| formula | case | functional | remark | result |
|---|---|---|---|---|
| the gas-phase reaction AlMe(OH)2 → AlMe(OH) + OH | - | a collision-limit estimate on ωB97M-V//PBE0-D3(BJ) | not checked against measurements | upper bound on log10(k∞/s⁻¹) at 200 °C -42.1; upper bound on log10(k∞/s⁻¹) at 300 °C -31.6; upper bound on log10(k∞/s⁻¹) at 400 °C -24.3 |
| gas-phase reaction SiH(OMe)3 → SiH(OMe)2 + OMe | - | a collision-limit estimate on r2SCAN-D4//PBE0-D3(BJ) | not checked against measurements | upper bound on log10(k∞/s⁻¹) at 200 °C -32.7; upper bound on log10(k∞/s⁻¹) at 300 °C -23.6; upper bound on log10(k∞/s⁻¹) at 400 °C -17.2 |
| gas-phase reaction BiH2Me → BiH2 + Me | - | a collision-limit estimate on r2SCAN-D4//PBE0-D3(BJ) | not checked against measurements | upper bound on log10(k∞/s⁻¹) at 200 °C -3.0; upper bound on log10(k∞/s⁻¹) at 300 °C 0.6; upper bound on log10(k∞/s⁻¹) at 400 °C 3.1 |
| gas-phase reaction Y(NH2)3 → Y(NH2)2 + NH2 | - | a collision-limit estimate on CCSD(T)//PBE0-D3(BJ) | not checked against measurements | upper bound on log10(k∞/s⁻¹) at 200 °C -26.1; upper bound on log10(k∞/s⁻¹) at 300 °C -18.4; upper bound on log10(k∞/s⁻¹) at 400 °C -12.9 |
| gas-phase reaction NbF4(NEt2) → NbF4 + NEt2 | - | a collision-limit estimate on PBE0-D3(BJ) | not checked against measurements | upper bound on log10(k∞/s⁻¹) at 200 °C -12.1; upper bound on log10(k∞/s⁻¹) at 300 °C -6.5; upper bound on log10(k∞/s⁻¹) at 400 °C -2.6 |
| gas-phase reaction SiF3(NMe2) → SiF3 + NMe2 | - | a collision-limit estimate on ωB97M-V//PBE0-D3(BJ) | not checked against measurements | upper bound on log10(k∞/s⁻¹) at 200 °C -29.9; upper bound on log10(k∞/s⁻¹) at 300 °C -21.3; upper bound on log10(k∞/s⁻¹) at 400 °C -15.3 |
| gas-phase reaction SnH3(CF3) → SnH2(CF3) + H | - | a collision-limit estimate on PBE0-D3(BJ) | not checked against measurements | upper bound on log10(k∞/s⁻¹) at 200 °C -16.6; upper bound on log10(k∞/s⁻¹) at 300 °C -10.7; upper bound on log10(k∞/s⁻¹) at 400 °C -6.6 |
| gas-phase reaction GaCl2(NMe2) → GaCl2 + NMe2 | - | a collision-limit estimate on r2SCAN-D4//PBE0-D3(BJ) | not checked against measurements | upper bound on log10(k∞/s⁻¹) at 200 °C -11.5; upper bound on log10(k∞/s⁻¹) at 300 °C -6.1; upper bound on log10(k∞/s⁻¹) at 400 °C -2.3 |
| gas-phase reaction Pt(iPr-fmd)2 → Pt(iPr-fmd) + iPr-fmd | iPr-fmd: N,N'-diisopropylformamidinato | a collision-limit estimate on PBE0-D3(BJ) | not checked against measurements | upper bound on log10(k∞/s⁻¹) at 200 °C -26.6; upper bound on log10(k∞/s⁻¹) at 300 °C -18.1; upper bound on log10(k∞/s⁻¹) at 400 °C -12.1 |
| gas-phase reaction Mg(triaz)2 → Mg(triaz) + triaz | triaz: 1,3-diisopropyltriazenido | a collision-limit estimate on r2SCAN-D4//PBE0-D3(BJ) | not checked against measurements | upper bound on log10(k∞/s⁻¹) at 200 °C -22.5; upper bound on log10(k∞/s⁻¹) at 300 °C -14.8; upper bound on log10(k∞/s⁻¹) at 400 °C -9.4 |
| the gas-phase reaction [MoCl5]2 → 2 MoCl5 | - | a collision-limit estimate on r2SCAN-D4//PBE0-D3(BJ) | not checked against measurements; a ground state's spin is unsure; at the collision or kT/h limit | upper bound on log10(k∞/s⁻¹) at 200 °C 13.0; upper bound on log10(k∞/s⁻¹) at 300 °C 13.1 |
| gas-phase reaction SiH2Et2 → SiH2Et + Et | - | a collision-limit estimate on ωB97M-V//PBE0-D3(BJ) | not checked against measurements | upper bound on log10(k∞/s⁻¹) at 200 °C -20.0; upper bound on log10(k∞/s⁻¹) at 300 °C -12.9; upper bound on log10(k∞/s⁻¹) at 400 °C -8.0 |
| gas-phase reaction Rh(dmap)3 → Rh(dmap)2 + dmap | dmap: 1-dimethylamino-2-propoxo | a collision-limit estimate on ωB97M(2)//PBE0-D3(BJ) | not checked against measurements | upper bound on log10(k∞/s⁻¹) at 200 °C -1.3; upper bound on log10(k∞/s⁻¹) at 300 °C 2.9; upper bound on log10(k∞/s⁻¹) at 400 °C 5.8 |
| gas-phase reaction InMe2(OMe) → InMe(OMe) + Me | - | a collision-limit estimate on r2SCAN-D4//PBE0-D3(BJ) | not checked against measurements | upper bound on log10(k∞/s⁻¹) at 200 °C -7.0; upper bound on log10(k∞/s⁻¹) at 300 °C -2.5; upper bound on log10(k∞/s⁻¹) at 400 °C 0.6 |
| gas-phase reaction HfCl2(NMe2)2 → HfCl2(NMe2) + NMe2 | - | a collision-limit estimate on ωB97M-V//PBE0-D3(BJ) | not checked against measurements | upper bound on log10(k∞/s⁻¹) at 200 °C -24.3; upper bound on log10(k∞/s⁻¹) at 300 °C -16.7; upper bound on log10(k∞/s⁻¹) at 400 °C -11.4 |
| gas-phase reaction SiH3(OiPr) → SiH2(OiPr) + H | - | a collision-limit estimate on r2SCAN-D4//PBE0-D3(BJ) | not checked against measurements | upper bound on log10(k∞/s⁻¹) at 200 °C -23.6; upper bound on log10(k∞/s⁻¹) at 300 °C -16.5; upper bound on log10(k∞/s⁻¹) at 400 °C -11.6 |
| gas-phase reaction Pt(tfac)2 → Pt(tfac) + tfac | tfac: trifluoroacetylacetonato | a collision-limit estimate on ωB97M(2)//PBE0-D3(BJ) | not checked against measurements | upper bound on log10(k∞/s⁻¹) at 200 °C -31.0; upper bound on log10(k∞/s⁻¹) at 300 °C -21.7; upper bound on log10(k∞/s⁻¹) at 400 °C -15.1 |
| gas-phase reaction SF → S + F | - | a collision-limit estimate on r2SCAN-D4//PBE0-D3(BJ) | not checked against measurements | upper bound on log10(k∞/s⁻¹) at 200 °C -24.2; upper bound on log10(k∞/s⁻¹) at 300 °C -17.3; upper bound on log10(k∞/s⁻¹) at 400 °C -12.4 |
| gas-phase reaction Hf(SiMe3)(NMe2)3 → Hf(NMe2)3 + SiMe3 | - | a collision-limit estimate on r2SCAN-D4//PBE0-D3(BJ) | not checked against measurements | upper bound on log10(k∞/s⁻¹) at 200 °C -9.0; upper bound on log10(k∞/s⁻¹) at 300 °C -4.0; upper bound on log10(k∞/s⁻¹) at 400 °C -0.4 |
| gas-phase reaction Ta(NEt)H3 → Ta(NEt)H2 + H | - | a collision-limit estimate on PBE0-D3(BJ) | not checked against measurements | upper bound on log10(k∞/s⁻¹) at 200 °C -18.9; upper bound on log10(k∞/s⁻¹) at 300 °C -12.7; upper bound on log10(k∞/s⁻¹) at 400 °C -8.3 |
| gas-phase reaction Zr(OMe)3(OtBu) → Zr(OMe)2(OtBu) + OMe | - | a collision-limit estimate on CCSD(T)//PBE0-D3(BJ) | not checked against measurements | upper bound on log10(k∞/s⁻¹) at 200 °C -32.4; upper bound on log10(k∞/s⁻¹) at 300 °C -23.2; upper bound on log10(k∞/s⁻¹) at 400 °C -16.8 |
| gas-phase reaction SbCl2(OH) → SbCl2 + OH | - | a collision-limit estimate on CCSD(T)//PBE0-D3(BJ) | not checked against measurements | upper bound on log10(k∞/s⁻¹) at 200 °C -21.2; upper bound on log10(k∞/s⁻¹) at 300 °C -14.4; upper bound on log10(k∞/s⁻¹) at 400 °C -9.7 |
| gas-phase reaction NbCl4(NH2) → NbCl4 + NH2 | - | a collision-limit estimate on ωB97M-V//PBE0-D3(BJ) | not checked against measurements | upper bound on log10(k∞/s⁻¹) at 200 °C -10.9; upper bound on log10(k∞/s⁻¹) at 300 °C -5.8; upper bound on log10(k∞/s⁻¹) at 400 °C -2.3 |
| gas-phase reaction Hf(CF3)(OMe)3 → Hf(CF3)(OMe)2 + OMe | - | a collision-limit estimate on r2SCAN-D4//PBE0-D3(BJ) | not checked against measurements; a species has a lower, rearranged form | upper bound on log10(k∞/s⁻¹) at 200 °C -34.7; upper bound on log10(k∞/s⁻¹) at 300 °C -25.1; upper bound on log10(k∞/s⁻¹) at 400 °C -18.3 |